{"formula": "RuO2", "sg": "Fm-3m", "xc": "GFN1-xTB (tight binding)", "energy relative to the rutile structure [meV/atom]": 352.1}
{"formula": "Ga4P2AsSb", "sg": "Amm2", "case": "+3% uniaxial strain along [100]", "xc": "optB88-vdW", "remark": "doubtful: the gap is so narrow that the bands may be crossed or inverted", "computed smallest direct gap [eV]": 0.077}